tetragonal CaCuO2 (P4/mmm), +1.2% biaxial strain in the (001) plane by DFT (LDA) => atomic volume 11.3 A^3/atom